SiH<sub>2</sub>Cl<sub>2</sub>(ads) → SiH<sub>2</sub>Cl(ads) + Cl(ads) on Ni-terminated δ-Ni<sub>2</sub>Si(100) (axes b < a < c), Si-precovered at 13.4 nm⁻² (1.05 nm² cell) was studied in rev-vdW-DF2 (remark: this method missed its lab check on clean surfaces' barriers; the surface itself rearranges; it binds differently on the clean surface), where its energy of the transition state less that on the clean surface, both relative to the gas equals 1.24 eV.
the reaction TiCpCl3* → Ti(cyclo[CCHCHCHCH])Cl3* + H* on Al-terminated Al3Ti(110) precovered with 5.0 C2H5 per nm² (1.4 nm² cell) was studied in RPBE//rev-vdW-DF2 (remark: the layer rearranges into a higher form than its reference, and a lower one may exist; it binds differently on the clean surface), where its energy of the transition state less that on the clean surface, both relative to the gas equals 2.69 eV.
Within r2SCAN+rVV10//rev-vdW-DF2, the reaction SiHCl3* → SiHCl2* + Cl* on Si-terminated tetragonal WSi2(112) precovered with 9.6 CO per nm² (1.24 nm² cell) (remark: the same calculation in rev-vdW-DF2 missed its lab check on clean surfaces' barriers; the layer has a lower arrangement that the search missed; the surface itself rearranges; counts from the reactant's rearranged layer; the top may be too high, as its layer is in a higher form than the reactant's; the search may have missed a lower arrangement of the layer; may include a further rebuilding of the surface; the layer is metastable; it binds differently on the clean surface) is found to have an energy of the transition state less that on the clean surface, both relative to the gas of 0.60 eV.
the reaction CH3OH* → CH3* + OH* on Ru(0001) precovered with 2.9 tmm per nm² (1.02 nm² cell, tmm: trimethylenemethane) was studied in optB88-vdW//rev-vdW-DF2 (remark: the same calculation in rev-vdW-DF2 missed its lab check on clean surfaces' barriers; a lower path, on which other bonds change too, may exist; only an estimate, as no saddle converged; it binds differently on the clean surface), where its energy of the transition state less that on the clean surface, both relative to the gas equals 0.66 eV.
the reaction Cu(P(CH3)3)(acac)* + H* → Cu(P(CH3)3)* + Hacac* on Al-terminated θ-CuAl2(001) precovered with 16.4 H per nm² (1.83 nm² cell, Hacac: acetylacetone (enol), acac: acetylacetonate) was studied in r2SCAN+rVV10//rev-vdW-DF2 (remark: the same calculation in rev-vdW-DF2 missed its lab check on clean surfaces' barriers; the barrier may be far too high, as the path may not begin at the reactant's lowest pose; the surface itself rearranges; the layer rearranges into a higher form than its reference, and a lower one may exist; may include a further rebuilding of the surface; the clean surface was searched harder than the layer; only an estimate, as no saddle converged; the clean surface's cell may differ in width; the clean surface's value is doubtful), where its energy of the transition state less that on the clean surface, both relative to the gas equals 1.39 eV.
the reaction Rh(EtCp)(cod)* → Rh(cyclo[CH2CH2CHCHCH2CHCHCH])(EtCp)* + H* on Rh(111) precovered with 5.7 NH per nm² (1.57 nm² cell, cod: 1,5-cyclooctadiene) was studied in RPBE//rev-vdW-DF2 (remark: it binds differently on the clean surface), where its energy of the transition state less that on the clean surface, both relative to the gas equals 1.26 eV.
Within optB88-vdW//rev-vdW-DF2, the reaction IrCp(CO)2* → Ir(CO)2* + (Cp)* on Ir(111) precovered with 7.4 O per nm² (1.61 nm² cell) (remark: the same calculation in rev-vdW-DF2 missed its lab check on clean surfaces' barriers; the barrier may be far too high, as the path may not begin at the reactant's lowest pose; DFT didn't follow the whole path; it binds differently on the clean surface) is found to have an energy of the transition state less that on the clean surface, both relative to the gas of 1.97 eV.
the reaction SiH3Cl* → SiH3* + Cl* on Si-terminated NbSi2(10-12) precovered with 3.9 N(CH3)2 per nm² (1.53 nm² cell) was studied in RPBE//rev-vdW-DF2 (remark: the layer rearranges into a higher form than its reference, and a lower one may exist; only an estimate, as no saddle converged; it binds differently on the clean surface), where its energy of the transition state less that on the clean surface, both relative to the gas equals 1.23 eV.
Within optB88-vdW//rev-vdW-DF2, the surface reaction Si<sub>2</sub>H<sub>6</sub>(a) → SiH<sub>3</sub>SiH<sub>2</sub>(a) + H(a) on the Si termination of NiSi<sub>2</sub>(111) in the presence of 15.6 preadsorbed Si atoms per nm² (1.15 nm² cell) (remark: the same calculation in rev-vdW-DF2 missed its lab check on clean surfaces' barriers; it binds differently on the clean surface) is found to have an energy of the transition state less that on the clean surface, both relative to the gas of 0.24 eV.
Within optB88-vdW//rev-vdW-DF2, the reaction RhCl(CO)2* + Si* → Rh(CO)2* + SiCl* on Si-terminated MnP-type RhSi(011) (axes b < a < c) precovered with 12.6 Si per nm² (1.58 nm² cell) (remark: the same calculation in rev-vdW-DF2 missed its lab check on clean surfaces' barriers; the search may have missed a lower arrangement of the layer) is found to have an energy of the transition state less that on the clean surface, both relative to the gas of 0.56 eV.
Within optB88-vdW//rev-vdW-DF2, the cleavage of adsorbed N<sub>2</sub>H<sub>4</sub> to adsorbed NH<sub>2</sub>NH plus adsorbed H on Mo(110) precovered to 1.1 PhMe per nm² (1.75 nm² cell) (remark: the same calculation in rev-vdW-DF2 missed its lab check on clean surfaces' barriers; the clean surface's cell may differ in width) is found to have an energy of the transition state less that on the clean surface, both relative to the gas of 0.12 eV.
the reaction Si<sub>2</sub>H<sub>6</sub>* → SiH<sub>3</sub>SiH<sub>2</sub>* + H* on Ni/Si-terminated NiSi(111) precovered with 1.9 (EtCp) per nm² (1.54 nm² cell) was studied in optB88-vdW//rev-vdW-DF2 (remark: the same calculation in rev-vdW-DF2 missed its lab check on clean surfaces' barriers; it binds differently on the clean surface; the clean surface's cell may differ in width; the clean surface's value is doubtful), where its energy of the transition state less that on the clean surface, both relative to the gas equals 0.00 eV.